* amorphous In-Ga-Zn-O (In:Ga:Zn = 2:1:3), O atom (bonded to 4 Zn; 3.12 Å from the defect) at an O vacancy (charge 0; the missing O was bonded to 1 In, 1 Ga and 2 Zn; nearest metals Zn at 1.6 Å, Zn at 1.6 Å, In at 2.0 Å, Ga at 2.3 Å and Zn at 3.3 Å): LAK on r2SCAN geometries (remark: such values missed their lab check; a learned potential made the glass) ¹⁷O C_Q -2.74 MHz